First-principles data

crystal  space group  system  expt.  functional  remark  result
rhombohedral Zr2CN  R-3m  Nb_Zr, 1 out of 14  -  SevenNet-0 (machine-learned potential)  -  substitution energy 1.0 eV
monoclinic Pt4GeSi3  Pm  In_Si (site 3 of 3), with 8.33% indium  -  DFT (PBE)  -  density of states within about 0.4 eV of the Fermi level 0.256 states/eV per atom
monoclinic Hf2TiS6  C2/m  ultrathin sheet, 2 layers thick  -  PBE+D3(BJ)  -  electron affinity 5.6 eV
trigonal CdHgSTe  P3m1  -  -  PW91  doubtful: it includes the strain energy of another functional's geometry  formation energy -0.3 eV per atom
monoclinic BaAu2PbO4  C2/m  (010) surface, t_film = 9.5 Å  -  DFT (PBE)  -  mean distance to the nearest neighbour 2.091 Å; distance between the film's outermost nuclei 7.722 Å; shortest distance between two atoms 1.947 Å
MgSiO3  C2/m  (100) surface, 10.4 Å film  -  PBE+D3(BJ)  doubtful: it includes the strain energy of another functional's geometry  surface energy 1.4 J/m²
Ni  -  (111) surface, t_film = 16.3 Å  -  WC  -  density of states within about 0.2 eV of the Fermi level 1.767 states/eV per atom; spin polarisation near the Fermi level -79.83 %; largest spin moment on one atom 0.708 μB
ScSbSeTe2  -  Hg_Sb in a sheet, 1 out of 7  -  PET-OMat-S (machine-learned potential)  -  substitution energy 0.1 eV
Sr2MgB2O6  C2/m  (100) surface, 12.0 Å film  -  r2SCAN+rVV10  -  electron affinity 0.8 eV
o-ZrRuP  -  (010) surface, t_film = 7.7 Å  -  DFT (PBEsol)  -  surface energy 2.6 J/m²
tetragonal ZrHfN2  P4/mmm  (110) surface, t_film = 4.5 Å  -  DFT (PBE)  doubtful: it includes the strain energy of another functional's geometry  surface energy 1.5 J/m²
corundum-type In2O3  -  -  formation enthalpy -925.92 kJ/mol (α, 298 K)  DFT (PBEsol)  -  formation energy -1.7 eV per atom
Pt2Mo-type VNi2  -  -  -  r2SCAN meta-GGA  -  density of states within about 0.2 eV of the Fermi level 0.813 states/eV per atom; mean Fermi velocity 3.653 10⁵ m/s
trigonal NbWS3Se  P3m1  Mo_Nb, 1 out of 4  -  GFN1-xTB (tight binding)  -  density of states within about 0.4 eV of the Fermi level 0.393 states/eV per atom
MgS  -  slab cut parallel to the (001) plane, around 10 angstroms thick, outermost magnesium swapped out for zinc  -  DFT (PBE)  -  ionization potential 5.7 eV
orthorhombic IrCo2  Immm  (100) surface, t_film = 6.4 Å  -  DFT (PBEsol)  doubtful  density of states within about 0.2 eV of the Fermi level 2.116 states/eV per atom